DFT results

formula; space group; system; theory; remark; result; observed
U₃Sb₄; No. 220; under biaxial strain of +0.8% in the (111) plane; GGA-PBEsol; -; "maximum spin magnetic moment on a single atom 1.864 μB; energy relative to the unstrained structure 1.418 meV per atom; average in-plane normal stress (+ tensile, − compressive) 1.115 GPa"; unstrained U3Sb4 (Th3P4 type, I-43d): ordered moment 1.72 μB (for U, U1-4 sites, net moment along [001])
BaLa2O4; Cmcm; -; GGA-PBEsol; -; "lattice constant a 3.600 Å; cell length b 11.93 Å; c 11.65 Å; mass per unit volume 6.356 g/cm^3; mean nearest-neighbour distance 2.421 Å"; -
Cs₂RbMg₁₂As₉; No. 65; -; r²SCAN; doubtful: it includes the strain energy of another functional's geometry; ΔEf -0.82 eV per atom; -
Sc2Te3; Fddd; -; HSE; -; computed energy band gap 0.40 eV; -
C₁₀H₄F₃NO₂S; No. 14; P = 8 GPa; HSE06+D3(BJ); -; computed Eg^dir 3.638 eV; -
In₃Al₂Sb₃As₂; No. 8; -; HSE; -; "onset of the high-absorption region (α ≥ 10/μm) 2.094 eV; reflectance at 589 nm 37.17 %; 589 nm refractive index 4.064; imaginary part of the refractive index at 589 nm 0.478; 193 nm refractive index 1.028; imaginary part of the refractive index at 193 nm 2.426"; -
Li5BiO5; C2/m; -; GGA-PBEsol; -; computed Eg^dir 1.934 eV; -
SrMgO₄; No. 5; -; WC; -; hole conductivity effective mass (directional harmonic mean) 1.838 mₑ; -
CoCu₃; No. 59; -; SevenNet-l3i5 (machine-learned potential); not the ground state; ΔEf 0.10 eV per atom; -
Cd2PtSn; Cmc21; -; r²SCAN; -; electronic DOS in a window of about ±0.2 eV centered on the Fermi energy 0.332 states/eV per atom; -
Li₂ZnSiS₂Te₂; No. 5; -; GGA-PBEsol; -; atomic volume 22.9 Å^3/atom; -
Al₆NP₃As₂; No. 6; -; MS0; -; computed energy band gap 0.56 eV; -